DFT results

With r²SCAN+rVV10, we obtain for palladium cluster containing 4 atoms, supported on aluminum(111) (remark: this method missed its lab check; reactions weren't searched for, so a lower one may exist) an energy difference E(surface bonds broken) − E(lowest intact form) of -0.66 eV.
Calculations on Mn_4 on F-terminated TiN(111), F filling every site of the next N layer with r²SCAN+rVV10 (remark: an idealized termination; this method missed its lab check; reactions weren't searched for, so a lower one may exist) yield an energy difference E(surface bonds broken) − E(lowest intact form) of -0.60 eV.
With r²SCAN+rVV10, we obtain for Nb_6 on Ru(0001) with 1 ML of H in fcc hollows (remark: this method missed its lab check; reactions weren't searched for, so a lower one may exist) an energy difference E(surface bonds broken) − E(lowest intact form) of -6.72 eV.
With DFT-PBEsol, we obtain for Nb_2 on clean β-Mo2N(001) (remark: the same calculation in r2SCAN+rVV10 missed its lab check; reactions weren't searched for, so a lower one may exist) an energy difference E(surface bonds broken) − E(lowest intact form) of -0.22 eV.